Computed values

When Cd5N8W2Zn in P1, #1 is calculated with LDA, the electron band mass is 0.78 m0. When LaO8P2Y in I-4m2, #119 is calculated with PBE (remark: doubtful), the electron band mass is 2.20 m0. We ran PBEsol on RbKSn8P6O24 in R3 (remark: doubtful: the result may have an error that comes from the set-up or the analysis) and found that its electron band mass is 3.66 m0. When a 2D sheet of 3R-molybdenum disulfide in R3m, #160 (3L) is calculated with r2SCAN (remark: doubtful), the electron band mass is 0.75 m0. When Pb2HfTiO6 in I4/m is calculated with LDA (remark: doubtful), the electron band mass is 0.81 m0. We ran PBE+D3 on SnGe2N4 in P21/m and found that its electron band mass is 0.17 m0. We ran PBE+D3(BJ) on AlGa2In5Se5Te3 in Pm, #6 and found that its electron band mass is 0.08 m0. When In5GaSe6 in Cm is calculated with r2SCAN+D3(BJ), the electron band mass is 0.12 m0. We ran LDA on SnGe2O6 in C2 and found that its electron band mass is 0.38 m0. We ran PBE on Cu2Ag2SO in Cmm2 and found that its electron band mass is 0.61 m0. We ran PBEsol on MgZn2CdO4 in Pm and found that its electron band mass is 0.14 m0. When a 2D sheet of PtS2Se2Sn in Pm, #6 (2L) is calculated with PBE (remark: doubtful: the k-points may have missed a band edge, or a crossing of bands), the electron band mass is 1.41 m0. We ran GFN1-xTB (tight binding) on GeN8Si4Zr in C2/m, #12 and found that its electron band mass is 0.35 m0. When ordered CdTe0.75S0.25 in P-43m, #215 is calculated with PBE, the electron band mass is 0.05 m0. When Ba2SrSi6N2O12 in P3 is calculated with r2SCAN, the electron band mass is 0.51 m0. We ran rSCAN on Ba4Zr2HfTiO12 in I4mm and found that its electron band mass is 0.72 m0. When Sc3AlGa4S12 in R3 is calculated with mBJ, the electron band mass is 0.43 m0. We ran r2SCAN+D3(BJ)-ATM on a 2D sheet of beta-gallium(II) sulfide (2L) and found that its electron band mass is 0.51 m0. When GeO8SiSn2 in P-1, #2 is calculated with WC, the electron band mass is 0.21 m0. We ran PBE on NbO5Ta in Pmc21, #26 (remark: doubtful) and found that its electron band mass is 0.77 m0. We ran PBEsol on AgGe2InO6 in R-3, #148 and found that its electron band mass is 0.30 m0. We ran SCAN on Mg4AsBr3Cl2 in P-62m and found that its electron band mass is 0.29 m0. When AlGa2B3P6 in Cm is calculated with LDA (remark: doubtful), the electron band mass is 0.33 m0. When a 2D sheet of ordered Sn0.5Ge0.5Se in Pmc21, #26 (3L) is calculated with SCAN, the electron band mass is 0.37 m0. When Al6As2PSb3 in P31m, #157 is calculated with PBE+D3(BJ), the electron band mass is 0.13 m0. We ran PBE on CdMg3O5Zn in P2/m, #10 and found that its electron band mass is 0.26 m0. When a 2D sheet of MoSTe in R3m, #160 (1-layer) is calculated with PBE+D3(BJ) (remark: doubtful), the electron band mass is 0.66 m0. We ran PBEsol on ordered ZnSe0.5Te0.5 in Pmn21, #31 and found that its electron band mass is 0.09 m0. When C6HfSi3Ti2 in Cm, #8 is calculated with PBE (remark: doubtful), the electron band mass is 0.82 m0. When Sn3ZnO4 in Pmm2 is calculated with PBE+D3(BJ), the electron band mass is 0.49 m0. We ran r2SCAN+D3(BJ) on Bi3SbSe3Te3 in Cm, #8 and found that its electron band mass is 0.13 m0. When AlGaO4Zn in R3m, #160 is calculated with LDA, the electron band mass is 0.29 m0.